Calculated properties

According to binary-encounter-Bethe (BEB) theory on G0W0 levels//ωB97X-D3(BJ), gaseous GeH(OH)2 (name: hydridodihydroxogermanium) (remark: this method missed its lab check) has a maximum total electron ionization cross section σ_max of 7.79 Å².
At the r2SCAN+rVV10 level, the etch step *GaF + HF(g) → *GaF-F + H (on 1 O), where F is shared with Ga (HF splitting its H-F bond; once the site has reacted with 1 HF) on uncovered (010) surface of beta-phase Ga2O3 (1.37 nm² supercell) (remark: the molecule first splits at other atoms; the saddle covers only a later part of the step; the surface is metastable, as it has a lower form; charges from the smooth valence density) shows a partial charge (Bader) on the reacting gallium at the transition state of 1.98 e, a partial charge (Bader) on the reacting oxygen at the transition state of -1.31 e, a partial charge (Bader) on the reacting fluorine at the transition state of -0.75 e and a partial charge (Bader) on the reacting hydrogen at the transition state of 0.69 e.
At the RPBE ΔSCF on r2SCAN+rVV10 geometries level, an I atom (in I3Ti; bonded to Ti, and to Ir of the surface; one of 2 alike) of reacted TiI4 (split into I3Ti (on Ir and O) and I (on Ir)) on Ir(111), with a quarter layer of O in fcc hollows (2×2) (coverage 0.98 per nm²) (remark: its lab check passed, but had no case like this; other products may be lower) shows an I 3d5/2 core-level binding energy (CLBE, Fermi-level reference, aligned to one measured peak) of 619.03 eV.
At the r2SCAN+rVV10 level, a (111)-stacked superlattice of perovskite-structured CaTiO3 and CaZrO3 (2:2 layering, zero stress, Pc, pc axes labelled a ≤ b ≤ c) (remark: this method missed its lab check) shows a frequency of the a-polarised soft phonon of 100 cm-1, a soft-mode frequency (E ∥ b) of 121 cm-1, a frequency of the c-polarised soft phonon of 121 cm-1, a soft-mode share of the a-axis lattice permittivity of 0.23, a fractional soft-mode contribution to ε_ion along b of 0.18 and a soft-mode fraction of the ionic dielectric constant along c of 0.18.
At the ωB97X-D3(BJ) level, the precursor complex for the gas-phase InF3 + SiF2 → In(SiF3)F2 insertion (spin multiplicity 1) shows a scissile In–F bond distance of 2.11 Å, a MBO(In–F) for the bond broken during the reaction of 0.37, an In–Si separation for the bond created by the reaction of 3.10 Å, a Mayer bond order of the In–Si bond formed in the reaction of 0.08, a Si–F separation for the bond created by the reaction of 1.83 Å and a Mayer bond order of the Si–F bond formed in the reaction of 0.61.
According to HSE06, a pair made of a C atom occupying an O lattice site and a Ti atom occupying a Hf lattice site in ferroelectric orthorhombic HfO2 (charge -1, spin 1/2, on the O site with 3 Hf at a mean 2.10 Å, about C1 symmetry, nucleus: O with 4 Hf at 2.13 to 2.25 Å, 2.86 Å from the atom with the most spin) (remark: this charge is never the stable one; the electron may be partly the host's own) has a net p-electron spin within the atom's projector augmented-wave sphere of 0.014 electrons.
At the r²SCAN level, a Si dangling bond (backed by three Si, a model of the Pb1 centre) with added F near the interface of SiO2 on a Si(001) substrate (model #2) (1.1 Å from interface 2 on the Si side) (remark: one site in one model; the site was built around H, so may be tight; a lower structure may be missing; not checked against measurements) shows an E_b (positive if bound) vs. F_i at a depth of 7.2 Å in Si, at E_F = E_v(Si) of 2.51 eV, a fluorine binding energy relative to its interstitial position 7.2 Å into the silicon (Fermi energy at the centre of the Si band gap, positive if favourable) of 2.89 eV and a binding energy E_B in the n-type limit (E_F at the Si CBM, reference: F interstitial 7.2 Å into the Si, positive means bound) of 2.78 eV.
At the CCSD(T)//ωB97X-D3(BJ) level, the gas-phase formation of TiCl3I and CH4 from Ti(CH3)Cl3 and HI by protonolysis (remark: the same calculation in ωB97M-V missed its lab check on activation energies; its basis overbinds saddles with such heavy atoms, so the barrier is probably too low) shows a ΔH‡(298 K) relative to separated reactants on the singlet surface of 58.6 kJ mol⁻¹.